When Au on Ti's site in tetragonal SrTiO3 (space group I4/mcm) (charge 0, spin 1/2, about C1 symmetry, nucleus: O with 1 Au at 1.98 Å, 1 Ti at 2.00 Å and 3 Sr at 2.59 to 2.84 Å, 1.98 Å from the atom with the most spin, mean of 2 alike) is calculated with r²SCAN on HSE06 geometries (remark: this charge is never the stable one; some of the distortion may be the host's own), the electric quadrupole interaction constant eQV_zz/h of O-17 is -8.73 MHz and the Voronoi spin population of the atom is 0.025 electrons.
When an O atom (bonded to 3 In and 1 Ga; 3.77 Å from the defect) at an O vacancy holding one H (charge -1; as H on metal; the missing O was bonded to 3 In and 1 Zn; nearest metals In at 2.0 Å, In at 2.0 Å, Zn at 2.3 Å, In at 2.7 Å and Zn at 3.2 Å) in amorphous In-Ga-Zn-O (In:Ga:Zn = 4:2:3) is calculated with DFT (r2SCAN) (remark: such values missed their lab check; a learned potential made the glass; it may ionize in a larger cell; metals trap two of the electrons, and in HSE06 such forms are almost never as stable as charge +1), the ¹⁷O QCC (C_Q) is 3.01 MHz and the quadrupolar asymmetry parameter η$_{Q}$ is 0.63.
When Mo(N(CH3)2)4 adsorbed on Si-terminated tetragonal MoSi2(112) precovered with 4.8 I per nm² (slab area 1.65 × 10⁻¹⁴ cm² per cell) is calculated with rev-vdW-DF2 (remark: this method missed its lab check on clean surfaces; includes a transfer of charge that depends on the cell, and is probably overstated), the binding energy to the surface (negative if bound) is -1.59 eV.
We ran DD-r²SCAN on a Ga-on-Zn antisite defect paired with a missing In atom in IGZO (space group P2/m, monoclinic) (with an ordered cation distribution, In sublattice site surrounded by 6 O at 2.19 Å on average, net spin moment 2 μB when the charge is +2 and 1 μB when it is +1) (remark: the same atoms are lower as another defect; such values missed their lab check) and found that its E$_{rel}$ (q = +2, from the q = +1 geometry) is 1.16 eV, its Huang–Rhys factor in charge state +2, starting from the geometry of charge state +1 is 36, its effective vibrational quantum ħΩ at charge +2 along the generalized coordinate Q between charge states +2 and +1 is 28 meV, its E$_{rel}$ (q = +1, from the q = +2 geometry) is 1.28 eV, its Huang–Rhys factor in charge state +1, starting from the geometry of charge state +2 is 35 and its effective vibrational quantum ħΩ at charge +1 along the generalized coordinate Q between charge states +2 and +1 is 33 meV.
We ran RPBE//r²SCAN+rVV10 on the etch step (*O)3SiF + HF(g) + NH3(g) → (*O)2SiF2 + *OH + NH3(g) (HF breaking the Si-O back bond, with NH3 as the proton's relay) on amorphous SiO$_{2}$ with 1.4 × 10¹⁴ free OH groups/cm² (Si center, neighbors before reaction F (1.58 Å), O (1.62 Å), O (1.64 Å) and O (1.66 Å), scission of the 1.66 Å bond, 1.45 nm² cell) (remark: not checked against measurements; one patch of a glass that a learned potential made; one site of one small amorphous model; the surface is metastable, as it has a lower form) and found that its co-adsorption energy of the two reactant molecules (negative if bound) is -0.53 eV, its ΔE$_{r}$ for the most favorable site identified (isolated reactants → isolated products) is -1.38 eV and its ΔE (separated reactants → adsorbed products) is -1.47 eV.
When the ligand transfer F* + AlCl(CH3)2 → Cl* + AlF(CH3)2, which hands Cl to a top Zr atom (originally bonded to 5 F and 3 O; already with 1 Cl in place of as many F) on fluorinated ($\bar{1}$11)-oriented slab of monoclinic ZrO$_{2}$ with 18.0 × 10¹⁴ fluorine atoms per cm² (periodic surface cell, 1.33 nm² in area) is calculated with r²SCAN+rVV10 (remark: not checked against measurements; the ligand ends on another atom; the starting surface has a lower form; the surface is metastable, as it has a lower form), the energy of reaction between the separated reactants and the separated products is 0.10 eV and the desorption energy of the volatile product is 1.05 eV.
We ran ωB97M(2) with measured sublimation enthalpies on the reaction MoO2(acac)2(g) + 5/6 NH3(g) → Mo(s) + 7/4 Hacac(g) + 5/4 CO(g) + 5/12 N2(g) + 5/4 H2O(g) (Hacac: acetylacetone (enol), acac: acetylacetonate) (remark: the same calculation in ωB97M-V missed its lab check) and found that its ΔH_298K for the reaction is 1.91 eV.
When single Sr atom on freestanding pristine monolayer GaSe is calculated with HSE06+rVV10 on r²SCAN+rVV10 geometries (remark: the same calculation in r2SCAN+rVV10 missed its lab check), the −ΔE$_{ads}$ at the most stable site, relative to the free atom is 1.55 eV and the transition-state energy relative to the isolated atom, for passage through the sheet is 0.52 eV.
We ran a collision-limit estimate on r²SCAN-D4//PBE0-D3(BJ) on the gas-phase reaction HfF(OMe)3 → Hf(OMe)3 + F (remark: not checked against measurements) and found that its log₁₀ of the upper-bound high-pressure-limit rate coefficient in s⁻¹ at 200 °C is -54.5, its log₁₀ of the upper-bound high-pressure-limit rate coefficient in s⁻¹ at 300 °C is -41.8 and its log₁₀ of the upper-bound high-pressure-limit rate coefficient in s⁻¹ at 400 °C is -32.9.
We ran r²SCAN+rVV10 on the etch step *GaCl + Cl2(g) → *GaCl-Cl + Cl (on 1 N), where Cl is shared with Ga (Cl2 splitting its Cl-Cl bond; once the site has reacted with 1 Cl2) on clean GaN(10$\bar{1}$0) (periodic surface cell, 0.99 nm² in area) (remark: not checked against measurements; a barrierless path may exist; a higher saddle may lie on the way; a lower path may exist; other bonds change too; the product is barely a minimum; the product isn't quite the equation's; the saddle covers only a later part of the step; the saddle covers only part of the step) and found that its reverse activation energy is 0.03 eV.
When perovskite-structured KTaO$_{3}$ ((111) film at +2% biaxial strain, space group Cm, pseudocubic axes a ≤ b ≤ c) is calculated with DFT (LDA) (remark: not checked against measurements; functionals disagree on how polar it is; the cell is polar, so this may be a frozen ferroelectric's response; the soft mode is very sensitive to the pseudopotentials), the ionic contribution to the polarization based on formal charges is 2.0 μC/cm2.
When an O atom (bonded to 2 In and 1 Ga at 1.85 to 2.24 Å) in amorphous In-Ga-Zn-O (In:Ga:Zn = 10:1:1) (quenched structure 5, no defects) is calculated with DFT (r2SCAN) (remark: such values missed their lab check; a learned potential made the glass), the ¹⁷O QCC (C_Q) is -2.93 MHz and the quadrupolar asymmetry parameter η$_{Q}$ is 0.81.
When a B dopant on an Al site paired with a Ca dopant on an Al site in wurtzite aluminum nitride (space group P6$_{3}$mc, hexagonal) (q = 0, S = 1/2, approximate Cs symmetry) is calculated with hybrid DFT (HSE06), the combined contribution of all aluminum atoms to the net spin magnetisation is 0.01 electrons, the combined contribution of all boron atoms to the net spin magnetisation is 0.00 electrons, the combined contribution of all calcium atoms to the net spin magnetisation is 0.00 electrons and the combined contribution of all nitrogen atoms to the net spin magnetisation is 0.99 electrons.
When an O atom (of a hydroxyl; neighbours Zn at 2.05 Å (which has 4 O), Ga at 2.08 Å (5 O), Zn at 2.15 Å (4 O); H at 0.978 Å; 0.98 Å from the defect) at interstitial H (charge +1; as a hydroxyl; nearest metals Zn at 2.4 Å, Ga at 2.4 Å, Zn at 2.4 Å, Ga at 2.6 Å and Zn at 3.0 Å) in amorphous GaZnO_x (Ga/Zn = 1/1) is calculated with DFT (r2SCAN) (remark: such values missed their lab check; a learned potential made the glass), the ¹⁷O QCC (C_Q) is -5.67 MHz and the quadrupolar asymmetry parameter η$_{Q}$ is 0.28.
When Re_4 cluster on the clean MgO(100) surface (adsorption only, no surface reaction) is calculated with r²SCAN+rVV10 (remark: this method missed its lab check), the relative energy of the upright or heaped isomer with respect to the flat-lying isomer is 0.86 eV.
We ran r²SCAN+rVV10 on tetragonal (P42/nmc) HfO2 with Al on 6.25% of the cation sites and Nb on 6.25% of the cation sites (clamped to the polar phase's (001) plane at 0% biaxial strain, in its own lowest orientation, one quasi-random Hf28Al2Nb2O64 cell) (remark: this method missed its lab check; the tetragonal cell is distorted, and is tetragonal only on average) and found that its total energy difference with respect to the Pca2_1 ferroelectric film is 32.8 meV per formula unit.
We ran HISS on a Cl dopant on a C site paired with a C self-interstitial in 4H-silicon carbide (hexagonal C site, spin moment 1 μB in charge state 0 and 0 μB in charge state -1) (remark: it has rearranged away from the named sites) and found that its mass-weighted atomic displacement between the relaxed 0 and -1 charge states is 0.87 amu^½ Å and its ΔR$_{max}$ between charge states 0 and -1 is 0.08 Å.
We ran rev-vdW-DF2 on the band of the bend of CH bonded to two C and Pt (mixed with the C-C stretch of CH bonded to two C and Pt; the 5th highest in wavenumber of 7 such; one mode per cell) at the reacting site after the step Pt(MeCp)Me3 → Pt(MeCp)Me2* + Me* on Ru(0001), with a quarter layer of O in hcp hollows (2×2) (1.0 nm² cell) (remark: such values missed their lab check in r2SCAN+rVV10; the product may have lower forms) and found that its ν̃_harm is 905 cm^-1.
We ran PBEsol on HSE06 geometries on an Y dopant on a Hf site paired with an Y dopant on a Zr site in ordered Hf$_{0.5}$Zr$_{0.5}$O$_{2}$ (space group Pc, monoclinic) (polar orthorhombic phase, Hf and Zr in alternate (001) planes, charge -1, spin 1/2, about C1 symmetry, nucleus: Hf with 7 O at 2.06 to 2.22 Å, 2.12 Å from the atom with the most spin) (remark: this charge is never the stable one) and found that its Voronoi spin population of the atom is -0.009 electrons.
We ran RPBE-D3//r²SCAN+rVV10 on InMe3 adsorbed on Si(100)-(2×1), with one Br on each dimer atom (coverage 0.85 per nm², intact) (remark: not checked against measurements; at best metastable, as a reacted form is lower in r2SCAN+rVV10) and found that its ΔE$_{ads}$ (negative means binding) is -0.41 eV.
When a Zn atom (with a share of the trapped electrons; neighbours O at 2.07, 2.18, 2.26 and 2.38 Å; nearest metal In at 2.68 Å; 5.28 Å from the defect) at interstitial H (charge -1; as a hydroxyl; nearest metals In at 2.3 Å, Zn at 2.3 Å, Zn at 2.6 Å, In at 2.7 Å and In at 2.8 Å) in amorphous In-Ga-Zn oxide (In:Ga:Zn = 3:1:1) is calculated with LAK on r²SCAN geometries (remark: such values missed their lab check; a learned potential made the glass; it may ionize in a larger cell; metals trap two of the electrons, and in HSE06 such forms are almost never as stable as charge +1), the ⁶⁷Zn quadrupole coupling constant (C_Q) is -14.2 MHz and the quadrupolar asymmetry parameter η$_{Q}$ is 0.72.
When Zr at the fcc Rh Σ7 (321)[$\bar{1}$11] symmetric tilt GB (solute concentration at the boundary of 1 atom/0.81 nm²) is calculated with RPBE (remark: only its sign in r2SCAN was checked against measurements), the ΔW$_{sep}$ per solute atom (Rice-Wang), solute at the most stable site of either fracture surface, negative for embrittlement is 0.01 eV.
When a surface Zn atom (bonded to 3 O, and to Cl of the adsorbate; 1.4 Å below the adsorbate-free surface's top heavy atom; Zn-O 1.95 to 1.97 Å, Zn-adsorbate Cl 2.44 Å) beside intact adsorbed HfCl4 on ZnO(0001) (wurtzite, hydroxylated, 5.6 bridging OH/nm²) (at a coverage of 0.92/nm²) is calculated with r²SCAN ΔSCF on r²SCAN+rVV10 geometries (remark: its lab check passed, but had no case like this; the slab has an unscreened polarization field; a bond of the surface opens), the final-state (screening) contribution to the Zn 2p3/2 binding energy shift from the substrate line is -0.01 eV.
When the reaction 1/2 N2(g) → N(surface) on initially bare Ir(100), after adsorbing 3.4 N per nm² (1.18 nm² cell) is calculated with RPBE//r²SCAN+rVV10 (remark: r2SCAN+rVV10 missed its lab check; a rebuilt layer, which a real surface needn't reach), the avg. reaction energy, zero to current coverage is 0.09 eV and the mean ΔE$_{rxn}$ from 0.9 nm⁻² up to this coverage is 0.06 eV.